{"formula": "BeMg3O4", "sg": "Cm", "xc": "MS0", "remark": "doubtful: the cell and its end members may not have kept one structure", "mixing energy relative to BeO and MgO in the P63mc structure [meV per atom]": 112.7}